| Compound | Space group | System | Functional | Remark | Surface energy per unit area [J m⁻²] |
|---|---|---|---|---|---|
| PtOsNb₆ | #200 | (221) face | DFT-r2SCAN | - | 2.9 |
| ordered Mg₀.₈Cd₀.₂Se | #156 | (01-11) face | r2SCAN+rVV10 | perhaps lowered by a distortion | 0.7 |
| InAu₂Sc | #225 | (331) face | DFT-r2SCAN | - | 1.1 |
| Bi₃Sb | #160 | (0001) face | rev-vdW-DF2 | - | 0.3 |
| HfZr3O | R-3 | (01-12) surface | DFT-r2SCAN | - | 2.0 |
| Pd₅S₂ | #15 | (100) face | RPBE | - | 0.3 |
| Al₁₅Mg₂Sr₂ | #166 | (01-12) face | DFT-r2SCAN | - | 0.8 |
| Al₂MnSi | #194 | (20-21) face | DFT-r2SCAN | - | 1.5 |
| Al₂Mn₃B₂ | #65 | (150) face | DFT-r2SCAN | - | 2.2 |
| PtV₇ | #229 | (211) face | DFT-r2SCAN | - | 3.0 |
| Ga₂PdZr | #62 | (010) face | DFT-r2SCAN | - | 1.7 |
| Ti₃Hf₂Si₄ | #14 | (11-1) face | DFT-r2SCAN | - | 2.4 |
| LiPbI3 | P21/m | (101) surface | DFT-r2SCAN | - | 0.1 |
| Ga₃Ca₇N₂ | #65 | (021) face | DFT-PBEsol | - | 0.8 |
| Bi₂Pb₃Te₆ | #166 | (0001) face | r2SCAN+rVV10 | - | 0.1 |
| Ba₄KSb₃O | #140 | (112) face | r2SCAN+rVV10 | - | 0.5 |
| InAg₅Y₁₂ | #71 | (301) face | DFT-r2SCAN | - | 1.1 |
| YAl₇Si₁₆O₄₈ | #1 | (010) face | r2SCAN+rVV10 | - | 0.1 |
| FeB-type PtY | - | (102) face | r2SCAN+rVV10 | - | 1.5 |
| InRh₂Y₂ | #71 | (011) face | DFT-r2SCAN | - | 1.3 |
| SnCs₃Te₃ | #15 | (100) face | r2SCAN+rVV10 | - | 0.3 |
| Mn₃Ta | #156 | (0001) face | DFT-r2SCAN | - | 2.3 |
| RuNb₃Ta₆ | #11 | (010) face | DFT-r2SCAN | - | 2.5 |
| W2Al3Ge | P1 | (212) surface | DFT-r2SCAN | - | 1.9 |
| Zr₃S | #63 | (130) face | r2SCAN+rVV10 | - | 1.8 |
| Sn₃Sc₅ | #193 | (0001) face | r2SCAN+rVV10 | - | 1.3 |
| SrO2 | I4/mmm | (001) surface | DFT-r2SCAN | - | 0.3 |
| La2Si3O9 | C2/c | (100) surface | DFT-r2SCAN | - | 0.5 |
| molybdenum triboride (MoB₃) | #166 | (10-11) face | DFT-r2SCAN | - | 2.8 |
| LaPdBi | F-43m | (100) surface | DFT-r2SCAN | - | 0.8 |
| Pt₂SrAs₂ | #14 | (101) face | r2SCAN+rVV10 | - | 0.9 |
| VBi₁₇Y₆O₃₆ | #1 | (11-1) face | DFT-r2SCAN | perhaps lowered by a distortion | 0.5 |